First-principles data

[SCAN] W3Ru (Pm-3m, cubic): formation energy from the elements = 0.29 eV/atom